According to PET-OMAD-S (machine-learned potential), As at the Hg position (AsHg) (site 1 of 2) in Cd4Hg2SSe5 (No. 146) (site fraction 1/4) has a substitution energy of 1.44 eV.

According to PET-OMat-S (machine-learned potential), Mg4In5Ga (P4/mmm) has a lowest optical phonon at the zone centre (negative if imaginary) of 12.89 cm⁻¹.

According to HSE, a film with its surfaces parallel to the (101) planes of Mg5PdAg4 (~13 Å thick ({510} of the parent cubic lattice), outermost Ag replaced by Li) has a work function of 3.30 eV.

According to r²SCAN, the neutral Cd vacancy (VCd) (site 2 of 2) in Mg2Cd2Zn3O7 (No. 160) (supercell size: 42 atoms) has a mean outward shift of the defect site's first shell of neighbours of 0.046 Å and a largest shift of a host atom of 0.123 Å.

According to MACE-MPA-0 (machine-learned potential), the neutral Mn vacancy (VMn) in MnRuFeAl (No. 160) (32-atom supercell, elemental reference states) (remark: doubtful) has a formation energy of 2.37 eV.

According to LDA, the (100) surface of NiAl2 (I4/mmm) (8.0 Å film) has a density of states within about 0.2 eV of the Fermi level of 0.611 states/eV per atom.

According to r²SCAN+rVV10, P at the Te position (PTe) (site 4 of 4) in Ta2NbMoTe8 (No. 44) (12.5% P-doped) (remark: doubtful: the cells may differ in a second way, such as a distortion that only some of them made, so their differences needn't come from the stated change) has a density of states within about 0.4 eV of the Fermi level of 0.528 states/eV per atom.

According to HSE, the (10-11) surface of Ni2Se3 (R-3c) (10.0 Å film) (remark: doubtful: it includes the strain energy of another functional's geometry) has a surface energy of 0.51 J/m².

At the GGA-PBEsol level, the (11-20) surface of CoPt2Cu (R3m) (5.3 Å film) shows a net magnetic moment of 0.62 μB per atom.

According to r²SCAN, a neutral Al antisite on the Sn site (AlSn) in CdAl2SnO6 (No. 146) (supercell size: 40 atoms) has a mean outward shift of the defect site's first shell of neighbours of -0.100 Å and a largest shift of a host atom of 0.139 Å.

At the r²SCAN+D3(BJ) level, the (010) face of Ag5In4 (No. 2) (9.1-Å-thick slab) shows a surface energy of 0.96 J/m².

At the r²SCAN level, Co2PtCu2 (No. 71) shows a density of states within about 0.2 eV of the Fermi level of 0.768 states/eV per atom, a spin polarisation near the Fermi level of -58.97 % and a largest spin moment on one atom of 1.992 μB.

According to PET-MAD-S 1.6 (machine-learned potential), Ti2Ta2Nb2C3 (C2/m) (remark: doubtful: it relaxed to a cell whose proportions differ from the given one's by over 8%) has a shear modulus (Hill average) of 91.74 GPa, a Young's modulus (Hill average) of 238.7 GPa, a Poisson's ratio (Hill average) of 0.301, a longitudinal speed of sound in a polycrystal of 5.928 km/s, a transverse speed of sound in a polycrystal of 3.164 km/s and an elastic Debye temperature of 440.0 K.

At the GGA-PBEsol level, the (100) face of Y3Cu2 (No. 65) (8.9-Å-thick slab) shows a density of states within about 0.2 eV of the Fermi level of 1.232 states/eV per atom.

According to GGA-PBEsol, the (100) surface of CaRuCuSi2 (I-4m2) (9.9 Å film) has a work function of 4.06 eV.

According to WC, the (001) face of ScPtGe (No. 62) (7.4-Å-thick slab) has a density of states within about 0.2 eV of the Fermi level of 0.544 states/eV per atom.

At the GGA-PBEsol level, the neutral S vacancy (VS) in a sheet of RuS (Ru-rich case, periodic cell with 36 atoms) shows a formation energy of 3.98 eV.

According to HSE, neutral C in an interstitial position (C(i)) in Sr3LaPt8 (No. 8) (supercell size: 36 atoms) has a density of states within about 0.4 eV of the Fermi level of 0.416 states/eV per atom.

According to r²SCAN, a film with its surfaces parallel to the (100) planes of Ta2WMn (~9 Å thick ({110} of the parent cubic lattice), outermost Mn replaced by Cu) has a work function of 4.66 eV.

According to PET-OMAD-S (machine-learned potential), Y3CuZnAg (No. 139) has a formation energy of -0.31 eV per atom.

At the HSEsol level, the (101) face of Zr4CuGa (No. 124) (4.1-Å-thick slab) shows a density of states within about 0.2 eV of the Fermi level of 0.813 states/eV per atom.

At the mBEEF level, the (100) surface of Sc2Ga3AlN6 (C2/m) (9.1 Å film) shows an ionization potential of 4.49 eV.

According to HSE, the (11-20) face of ordered Mg0.8Cd0.2Te (No. 160) (9.1-Å-thick slab) has an electron affinity of 3.18 eV.

At the r²SCAN level, Te at the P position (TeP) in ordered AlP0.25As0.75 (No. 38) (site fraction 1/4) shows a calculated widest gap near the Fermi level of 1.735 eV and a calculated gap between filled and empty levels of 0.000 eV.